At the r2SCAN-D4//ωB97X-D3(BJ) level, the gas-phase dissociative ionization e⁻ + Mo(iPrCp)H2 → MoH2⁺ (rearranged) + iPrCp + 2 e⁻ (remark: not checked against measurements) shows an Eth (thermochemical, 0 K) of 10.54 eV. At the DD-PBE0 level, interstitial H in amorphous In-Ga-Zn oxide (In:Ga:Zn = 10:1:1) (mean over sites) (remark: a learned potential made the glass; not checked against measurements) shows an Ea,min (single proton hop to another O, q = +1) of 0.71 eV. According to optB88-vdW//rev-vdW-DF2, loss of one H atom from adsorbed CHNH to the surface, forming CNH* and H*, on Si-terminated Mo5Si3(110) (remark: the same calculation in rev-vdW-DF2 missed its lab check; the barrier may be too low, as DFT didn't follow the whole path; a much lower path may exist) has a transition-state energy relative to the adsorbed reactant of 1.24 eV. At the r2SCAN-D4//ωB97X-D3(BJ) level, the gas-phase dissociative ionization e⁻ + Ir(OMe)2 → Ir(OMe) + OCH3⁺ (rearranged) + 2 e⁻ (remark: not checked against measurements; a ground state's spin is unsure) shows an Eth (thermochemical, 0 K) of 11.05 eV. At the r²SCAN level, a N_i center in β-silicon nitride (P6_3/m) (most stable geometry for each charge state) (remark: not checked against measurements) shows a relaxation volume at charge +1, Fermi level at the top of the valence band of 11.8 Å^3, a relaxation volume ΔV_rel of the +1 charge state, Fermi energy at the conduction band edge of 14.1 Å^3, a dΔE_f/dε for (001) in-plane biaxial strain (positive in tension), q = +1, εF = 0 at the VBM of -422 meV/%, a minimum ∂E_form/∂ε over orientations, uniaxial tension along [100] with lateral relaxation, charge state +1, Fermi level at Ev of -161 meV/% and an upper limit over orientations of the formation energy vs. tensile strain slope, uniaxial stress along [100], charge +1, Fermi energy at the valence band edge of -52 meV/%. According to RPBE//rev-vdW-DF2, the bond scission of adsorbed SiH(CH3)3 that gives Si(CH3)3* and H* on iridium (111) (remark: the path may rise further; it probably has a faster way to split; only an estimate, as no saddle converged; the reactant is unbound in this method, so this means little) has a transition-state energy relative to the adsorbed reactant of 0.10 eV. At the r2SCAN+rVV10 level, a surface O atom (bonded to Si, and to Hf of the adsorbate; accepting an H bond from O; 0.4 Å above the adsorbate-free surface's top heavy atom) beside reacted HfCp(NMe2)3 (turned into C11H25HfN3 (with H2 from the slab, on O)) on (0001) face of low quartz (α-SiO2), terminated by geminal silanols at 9.7 per nm² (adsorbed at a surface density of 0.70 × 10¹⁴ per cm²) (remark: other products may be lower) shows a length of the O–Si bond of 1.66 Å, a r(O_surf–Hf_ads) of 2.02 Å and a H···acceptor distance of the hydrogen bond accepted from O of 1.94 Å. At the a collision-limit estimate on ωB97M(2)//PBE0-D3(BJ) level, the gas-phase reaction ZrMe3 → ZrMe2 + Me (remark: not checked against measurements; a ground state's spin is unsure) shows an upper limit of log10 k∞ (k∞ in s⁻¹) at 200 °C of -18.0, an upper limit of log10 k∞ (k∞ in s⁻¹) at 300 °C of -11.9 and an upper limit of log10 k∞ (k∞ in s⁻¹) at 400 °C of -7.6. According to r²SCAN, hydrogen interstitial (H_i) in low-density amorphous InGaZnO4, density 5.53 g/cc (charge state +1, hydroxyl group, O–Zn bonds 1.96 and 2.39 Å, O–Ga bond 2.10 Å, nearest H···O contact 2.21 Å) (remark: a learned potential made the glass; this method's wavenumbers just missed their lab check) has an O-H stretching frequency in the harmonic approximation of 3607 cm^-1, a bond length d(O-H) of 0.972 Å and a q_Bader(H) of 0.58 e. According to r2SCAN-D4/SMD//B3LYP-D4 with 12 explicit outer waters, the aqueous equilibrium [VO(OH)3] + C2H4O2 ⇌ [VO(C2H3O2)(OH)2(H2O)] (ligand, in any protonation state: acetate) (remark: not checked against measurements, and ωB97M-V/SMD's mean absolute error on binding constants is 1.8 log units) has a log10 equilibrium constant (25 °C) of -3.2. According to ωB97M(2)//PBE0-D3(BJ), the gas-phase reaction SiH3(NsBu2) → SiH3 + NsBu2 (remark: not checked against measurements) has a reaction enthalpy for bond cleavage at 298 K of 367.1 kJ/mol. According to PBEsol + Landauer transport, the sigma-17 [1-10] symmetric tilt boundary on (334) in face-centred cubic Al (remark: the same calculation in r2SCAN missed its lab check) has an area-specific resistance of 0.279 fΩ m², a mean probability of electron backscattering at the interface of 29.1 % and a Landauer conductance per unit area of 1.045 ×10¹⁵ S/m².